DFT results

PBE0 gives a defect pair of a lanthanum dopant on a hafnium site and a magnesium dopant on a hafnium site in hafnium(IV) oxide (Pca2$_1$) (remark: the host may rearrange around La_Hf–Mg_Hf(+2); the host may rearrange around La_Hf(+1); the host may rearrange around Mg_Hf(+1)) a binding energy of the complex for $\mathrm{La_{Hf}}^{+}$ + $\mathrm{Mg_{Hf}}^{+}$ → ($\mathrm{La_{Hf}}$–$\mathrm{Mg_{Hf}}$)$^{2+}$ (positive = bound) of 0.84 eV. r2SCAN meta-GGA gives a defect pair of an aluminum dopant on a hafnium site and an yttrium dopant on a hafnium site in ordered Hf$_{0.5}$Zr$_{0.5}$O$_2$ (Pc) (an ordered alloy) (remark: the host may rearrange around Al_Hf–Y_Hf(0)) a binding energy of the complex for $\mathrm{Al_{Hf}}^{0}$ + $\mathrm{Y_{Hf}}^{0}$ → ($\mathrm{Al_{Hf}}$–$\mathrm{Y_{Hf}}$)$^{0}$ (positive = bound) of 0.84 eV. HSE06 hybrid DFT predicts that a defect pair of a calcium dopant on a zirconium site and a calcium dopant on a zirconium site in m-zirconium(IV) oxide (remark: the host may rearrange around Ca_Zr–Ca_Zr(-1); the host may rearrange around Ca_Zr(0)) has a binding energy of the complex for $\mathrm{Ca_{Zr}}^{-}$ + $\mathrm{Ca_{Zr}}^{0}$ → ($\mathrm{Ca_{Zr}}$–$\mathrm{Ca_{Zr}}$)$^{-}$ (positive = bound) of 1.12 eV. r2SCAN meta-GGA predicts that a defect pair of a carbon dopant on an oxygen site and a zirconium dopant on an aluminum site in α-aluminum(III) oxide (remark: C_O–Zr_Al(-3) has rearranged away from the named sites; the host may rearrange around C_O–Zr_Al(-3)) has a binding energy of the complex for $\mathrm{C_{O}}^{2-}$ + $\mathrm{Zr_{Al}}^{-}$ → ($\mathrm{C_{O}}$–$\mathrm{Zr_{Al}}$)$^{3-}$ (positive = bound) of 0.13 eV. HSE06 hybrid DFT predicts that N on C's site next to P on C's site in C (Fd-3m) has a binding energy of the complex for Fermi level at the valence band maximum (positive = bound) of -0.74 eV, a binding energy of the complex for Fermi level in the middle of the gap (positive = bound) of -0.15 eV, a binding energy of the complex for Fermi level at the conduction band minimum (positive = bound) of 1.75 eV and a binding energy of the complex for neutral pair from neutral constituents (positive = bound) of 2.46 eV. HSE06 hybrid DFT predicts that a defect pair of a silicon-on-carbon antisite and a nitrogen interstitial in 4H-carborundum (remark: Si_C–N_i can rearrange into a lower defect; N_i can rearrange into a lower defect) has a binding energy of the complex for Fermi level in the middle of the gap (positive = bound) of 0.94 eV and a binding energy of the complex for Fermi level at the conduction band minimum (positive = bound) of -0.03 eV. r2SCAN meta-GGA gives a defect pair of a boron dopant on a silicon site and a copper interstitial in α-quartz silicon(IV) oxide (P3$_2$21) a binding energy of the complex for $\mathrm{B_{Si}}^{0}$ + $\mathrm{Cu_{i}}^{+}$ → ($\mathrm{B_{Si}}$–$\mathrm{Cu_{i}}$)$^{+}$ (positive = bound) of 2.23 eV and a binding energy of the complex for $\mathrm{B_{Si}}^{-}$ + $\mathrm{Cu_{i}}^{+}$ → ($\mathrm{B_{Si}}$–$\mathrm{Cu_{i}}$)$^{0}$ (positive = bound) of 1.52 eV. PBE0 gives a defect pair of a carbon dopant on an oxygen site and an oxygen-site vacancy in monoclinic gallium sesquioxide (remark: the host may rearrange around C_O–v_O(+4); the host may rearrange around C_O(+2)) a binding energy of the complex for $\mathrm{C_{O}}^{2+}$ + $\mathrm{V_{O}}^{2+}$ → ($\mathrm{C_{O}}$–$\mathrm{V_{O}}$)$^{4+}$ (positive = bound) of -0.61 eV. PBE0 gives a defect pair of a fluorine interstitial and a fluorine interstitial in indium gallium zinc oxide (P2/m) (an ordered alloy) (remark: F_i can rearrange into a lower defect) a binding energy of the complex for $\mathrm{F_{i}}^{0}$ + $\mathrm{F_{i}}^{0}$ → ($\mathrm{F_{i}}$–$\mathrm{F_{i}}$)$^{0}$ (positive = bound) of 2.57 eV and a binding energy of the complex for $\mathrm{F_{i}}^{-}$ + $\mathrm{F_{i}}^{-}$ → ($\mathrm{F_{i}}$–$\mathrm{F_{i}}$)$^{2-}$ (positive = bound) of 0.48 eV. HSE06 hybrid DFT predicts that interstitial F next to interstitial F in bixbyite In2O3 (Ia-3) (remark: F_i–F_i can rearrange into a lower defect; F_i can rearrange into a lower defect) has a binding energy of the complex for $\mathrm{F_{i}}^{-}$ + $\mathrm{F_{i}}^{0}$ → ($\mathrm{F_{i}}$–$\mathrm{F_{i}}$)$^{-}$ (positive = bound) of 0.20 eV and a binding energy of the complex for $\mathrm{F_{i}}^{-}$ + $\mathrm{F_{i}}^{-}$ → ($\mathrm{F_{i}}$–$\mathrm{F_{i}}$)$^{2-}$ (positive = bound) of -0.21 eV. HSE06 hybrid DFT gives B on Si's site next to F on O's site in HfSiO4 (I41/amd) a binding energy of the complex for $\mathrm{B_{Si}}^{0}$ + $\mathrm{F_{O}}^{+}$ → ($\mathrm{B_{Si}}$–$\mathrm{F_{O}}$)$^{+}$ (positive = bound) of 0.91 eV and a binding energy of the complex for $\mathrm{B_{Si}}^{-}$ + $\mathrm{F_{O}}^{+}$ → ($\mathrm{B_{Si}}$–$\mathrm{F_{O}}$)$^{0}$ (positive = bound) of 1.70 eV. HSE06 hybrid DFT predicts that a defect pair of antimony at a substitutional site and a lattice vacancy in elemental silicon (remark: the host may rearrange around v_Si(-2)) has a binding energy of the complex for Fermi level at the conduction band minimum (positive = bound) of 1.67 eV.